optB86b-vdW run on Tl-Ga-Bi compound TlGaBi2 (P4/mmm), -1% equibiaxial strain in (001) (remark: doubtful) finished: density of states within about 0.2 eV of the Fermi level = 0.450 states/eV per atom, mean Fermi velocity = 6.300 10⁵ m/s
PBE run on barium gold iron arsenide (BaAuFeAs2) (F222) finished: density = 7.766 g/cm³, mean distance to the nearest neighbour = 2.748 Å, lattice constant a = 6.002 Å, lattice constant b = 6.008 Å, lattice constant c = 12.81 Å, mean distance from the Au site to its 4 nearest neighbours = 2.566 Å